Compound & Symmetry & System & Theory & Remark & Result \\
\hline
ZrW2VC4 & C2/m & - & MACE-MPA-0 (machine-learned potential) & - & Hill shear modulus 152.5 GPa; isotropic Young's modulus in the Voigt–Reuss–Hill (VRH) scheme 392.2 GPa; Poisson's ratio (Voigt–Reuss–Hill average) 0.286; v$_{L}$ (polycrystal) 6.855 km/s; S-wave velocity of the polycrystalline material 3.755 km/s; θ$_{D}$ from the mean sound velocity 565.6 K \\
Ti$_{2}$Ba$_{3}$O$_{7}$ & Imm2, no. 44 & biaxial ε$_{∥}$ = -3%, (010) plane & GGA-PBEsol & - & total energy per atom referenced to zero strain 22.14 meV/atom; avg. in-plane stress (+ = tension) -9.193 GPa \\
ZrRhGa & P-62m & - & r²SCAN & - & average volume per atom 17 Å3/atom \\
SnTe$_{2}$ & Pa$\bar{3}$, no. 205 & under biaxial strain of +3% in the (111) plane, other dimensions fixed & HSE & doubtful & calculated VBM–CBM gap 0.4 eV \\
NaScO2 & P63/mmc & - & GGA-PBEsol & - & C$_{33}$ 192.6 GPa; C$_{44}$ 34.33 GPa; Poisson's ratio (Voigt–Reuss–Hill average) 0.252; v$_{L}$ (polycrystal) 7.469 km/s; S-wave velocity of the polycrystalline material 4.301 km/s; θ$_{D}$ from the mean sound velocity 626.1 K \\
Al$_{3}$Co$_{6}$MoNb$_{2}$ & P4/mmm, no. 123 & - & MACE-MPA-0 (machine-learned potential) & - & frequency of the lowest Γ-point optical mode (negative values denote imaginary frequencies) 56.92 cm-1 \\
Ni$_{3}$PtFe$_{2}$Re$_{4}$ & P4mm, no. 99 & - & r2SCAN-L & doubtful: it includes the strain energy of another functional's geometry & heat of formation 0.1 eV/atom \\
CaSrGeO$_{4}$ & Cmcm, no. 63 & - & MACE-MPA-0 (machine-learned potential) & - & average volume per atom 13 Å3/atom \\
WSeTe & - & isolated sheet & rev-vdW-DF2 & - & conduction band minimum below the vacuum level 4.7 eV \\
In2Al2SbAs3 & P3m1 & - & MACE-MPA-0 (machine-learned potential) & - & Hill shear modulus 24.84 GPa; isotropic Young's modulus in the Voigt–Reuss–Hill (VRH) scheme 64.72 GPa; C$_{11}$ 87.54 GPa; C$_{12}$ 42.47 GPa; C$_{13}$ 30.90 GPa; C$_{33}$ 109.0 GPa \\
Fe$_{6}$TiGe$_{4}$Si$_{2}$ & P6/mmm, no. 191 & +3% axial strain along [1$\bar{1}$00] at fixed cross-section & GGA-PBEsol & doubtful & net magnetization 0.0 μ_B/atom \\
ZnCo$_{2}$Zr & Fm$\bar{3}$m, no. 225 & - & rev-vdW-DF2+SOC & - & average DOS within approximately ±0.2 eV of the Fermi level 0.347 states/eV per atom \\